Calculated properties

monoclinic LaTi(BO₃)₂ [P2₁/m] (temperature: 300) was studied in r²SCAN+U (remark: without scattering by spins), where its largest principal value of the r2SCAN+U BTE lattice thermal conductivity tensor at room temperature equals 3.80 W/mK, its orientation-averaged κ_ph at room temperature with all elements monoisotopic (Boltzmann transport, r2SCAN with a Hubbard U correction) equals 3.57 W/mK, its r2SCAN+U phonon thermal conductivity in the a direction at room temperature from Boltzmann transport theory equals 3.34 W/mK, its κ_lat,b (300 K, BTE, r²SCAN+U) equals 3.80 W/mK and its κ_ph ∥ c (300 K, BTE, r2SCAN with Hubbard U) equals 3.37 W/mK.
Within DFT-r2SCAN, orthorhombic Be₂B₂O₅ [Pna2₁] (temperature: 300) is found to have a maximum directional lattice thermal conductivity at room temperature from the Boltzmann transport equation with r2SCAN of 99.33 W/mK, an average LTC at room temperature excluding isotope scattering, from r2SCAN Boltzmann transport calculations of 82.35 W/mK, a 4-phonon to total scattering rate ratio for heat-carrying modes (phonon BTE, r2SCAN, 300 K) of 1.4 %, a phonon mean free path at which the normalized cumulative κ_L reaches 0.5 (BTE with r2SCAN, T = 300 K) of 192.5 nm, a κ_ph,a (300 K, r2SCAN BTE) of 81.12 W/mK and a κ_L along b at room temperature (r2SCAN, phonon BTE) of 62.41 W/mK.
Within DFT-r2SCAN, trigonal NaLi₃CaC₁₈As [P3m1] is found to have a density of 2.46 g cm⁻³, a signed distance to the hull of all other phases (positive above) of 9 meV/atom, an E_coh per atom of 6.32 eV/atom and an electronic density of states at the Fermi level N(E_F) of 0.14 per eV per atom.
rhombohedral Y₂AsBr₂ [R3̄m] (gap: HSE06, wavelength: 193, period: 100, width: 30, height: 150) was studied in r²SCAN, with independent particles, where its optical constant n of the film at a wavelength of 193 nm equals 2.35 and its k (film, λ = 193 nm) equals 1.21.
rhombohedral LaY₂Mg [R3̄m] (spin-orbit: if heavy) was studied in r²SCAN with the coupling to phonons, where its r2SCAN electronic specific heat coefficient γ, including any spin-orbit correction equals 14.63 mJ/(mol K²).
trigonal In₂Ti₉N₈ [P3̄m1] was studied in DFT-r2SCAN, where its enthalpy of formation equals -1.67 eV/atom.
Within DFT-r2SCAN, orthorhombic Ti₂MoSi(100) surface [Ama2] is found to have a γ_surf of 2.16 J/m2.
trigonal PbBi₂MgTi₂O₉ [P3c1] was studied in DFT-HSE06, where its theoretical min. direct gap equals 4.10 eV, its bandgap calculated with spin–orbit coupling (SOC) equals 3.72 eV, its density equals 7.82 g cm⁻³ and its signed distance to the hull of all other phases (positive above) equals 32 meV/atom.